crystal  space group  case  experiment  theory  remark  result
(100)-oriented CuGe₂P₃ surface  Imm2  thickness t = 7.6 Å  -  PBEsol  -  DOS within ~0.2 eV of EF 0.224 states/eV per atom
Mo₂ReSSe₅  Cm  two-dimensional crystal, 1-layer slab  -  r2SCAN+SOC  doubtful: the average over energy may be far from the value at the Fermi level itself, and can even change the other way  DOS within ~0.2 eV of EF 0.583 states/eV per atom
(110)-oriented CoPt₂Ni surface  Pmm2  thickness t = 8.6 Å  -  HSEsol  -  work function 5.01 eV
Ga7AlP7As  Cm  Ge substituting for P (site 1 of 7), 1 in 14  -  r²SCAN  -  lattice parameter along the a axis 25.62 Å; lattice parameter b 3.890 Å; lattice parameter c 6.688 Å; ⟨dNN⟩ (dopant site, 4-fold coordination) 2.422 Å; ΔV/V (per-atom volumes) 0.833 %
(110)-oriented BaCuBi surface  I4₁md  thickness t = 10.0 Å  -  r²SCAN  -  specific surface energy 0.51 J/m2
CaLa₃Fe₄O₁₂  Pm  neutral La-on-Fe antisite (site 2 of 2), 40-atom supercell  -  HISS  -  cell spin magnetic moment 31 Bohr magnetons; largest local spin magnetic moment μ_spin 4.162 Bohr magnetons
(101̄0)-oriented FrRb₂Br₃ surface  P3̄m1  thickness t = 12.8 Å  -  PET-MAD-S 1.6 (machine-learned potential)  -  specific surface energy 0.27 J/m2
Na₂ZrCl₆  R3̄  two-dimensional crystal, 1-layer slab  -  r2SCAN+D3(BJ)-ATM  -  harmonic average of the effective mass of holes over crystal directions 5.979 m₀
Pd₃B  Pnma  Ni-on-Pd substitution (14-fold site), substitution level 1/24  -  HSE12  -  DOS within ~0.4 eV of EF 0.252 states/eV per atom
(110)-oriented HfAgZn surface  I4mm  thickness t = 10.8 Å  -  HSE06  -  DOS within ~0.2 eV of EF 0.420 states/eV per atom
RbPd₂F₅  Imma  neutral vacancy on the Pd sublattice (4-fold site), 32-atom supercell  -  N12  -  DOS within ~0.4 eV of EF 0.364 states/eV per atom
Gd₂O₃  -  (0001)-cut slab, approx. thickness 12 Å, Se instead of the outermost O  -  PBEsol  -  mean nearest-neighbour (NN) spacing 2.458 Å; vertical distance between the top and bottom atoms 12.01 Å; shortest interatomic distance between a substituted site and the remainder of the film 2.698 Å
(111)-oriented Ni₆Zn₂N surface  Fm3̄m  thickness t = 12.5 Å  -  r2SCAN+rVV10  -  work function 5.36 eV
In2NAs  Pmc21  (110) surface, 6.7 Å film  -  HSE06  doubtful: it includes the strain energy of another functional's geometry  specific surface energy 0.50 J/m2
MoVC₂  P3̄m1  -  -  PET-OMat-S (machine-learned potential)  -  formation energy -0.15 eV/atom
(112̄0)-oriented Cd₃HgZnS₅ surface  R3m  thickness t = 8.1 Å  -  PBEsol  -  ionization potential (IP) 5.91 eV
(110)-oriented CaIrP surface  I4₁md  thickness t = 11.7 Å  -  PBEsol  -  work function 3.76 eV
MgTe  F4̄3m  Si-on-Te substitution, substitution level 1/16  -  r2SCAN+D3(BJ)  -  substitution energy 4.94 eV
Au₃Ag₇In₂  P3m1  Pb-on-Ag substitution (site 1 of 7), substitution level 1/28  -  PET-MAD-S 1.6 (machine-learned potential)  -  substitution energy 0.45 eV
(112̄0)-oriented CsSnSbBr₆ surface  P312  thickness t = 7.4 Å  -  vdW-DF-cx  -  ionization potential (IP) 6.39 eV
La₅Ag₄Cu  P4/mmm  -  -  PBEsol  -  second-order elastic constant C33 69.10 GPa; second-order elastic constant C44 24.14 GPa; ν_VRH 0.373; polycrystalline P-wave velocity 3.210 km/s; isotropic aggregate VS 1.446 km/s; Debye temperature from elastic constants 164.6 K
NiCl₂  P6₃mc  two-dimensional crystal, 1-layer slab  bulk NiCl2 (phase not stated): band gap 4.7 eV (charge-transfer gap)  HISS  -  theoretical E_gap 5.14 eV
YZn₂Ga₂  P4/nmm  -  -  SevenNet-0 (machine-learned potential)  -  formation energy -0.45 eV/atom
(010)-oriented Ti₂Se₃ surface  P2₁/m  thickness t = 7.0 Å  -  GAM  -  ionization potential (IP) 4.80 eV
InGaPAs  R3m  neutral P vacancy (site 2 of 4), 48-atom cell  -  r2SCAN+D3(BJ)  doubtful: the moment doesn't fit the electron count, so bands are partly filled on this k-mesh  cell spin magnetic moment 0.875 Bohr magnetons; largest local spin magnetic moment μ_spin 0.096 Bohr magnetons
YMn₃Al₂Ga₂O₁₂  C2/m  -  -  PBEsol  not the ground state; doubtful  harmonic average of the effective mass of holes over crystal directions 2.589 m₀
Ag4Cu4PO5  C2  close pair  -  LDA  -  DOS within ~0.4 eV of EF 0.327 states/eV per atom; cell spin magnetic moment 0.000 Bohr magnetons; largest local spin magnetic moment μ_spin 0.000 Bohr magnetons
MgHf₃Ti₂Ni₆  Immm  -  -  PBEsol  -  DOS within ~0.4 eV of EF 0.892 states/eV per atom; ΔE_mix vs. Immm MgTi₅Ni₆ and Immm MgHf₅Ni₆ -1.493 meV atom⁻¹
HfPd₂In  P4/mmm  neutral Hf-on-In antisite, 32-atom supercell  -  r2SCAN+rVV10  -  DOS within ~0.4 eV of EF 0.457 states/eV per atom
Sc₄Sb₃AsO₁₂  R3m  -  -  r²SCAN  -  cell volume per atom 14.7 Å3/atom
La₃AgSnS₇  P6₃  -  a = 10.378, c = 5.99 Å (hexagonal)  r²SCAN  -  lattice parameter along the a axis 10.49 Å; lattice parameter c 6.048 Å
NiSbAs  Pmn2₁  -  -  MACE-MPA-0 (machine-learned potential)  -  cell volume per atom 18.9 Å3/atom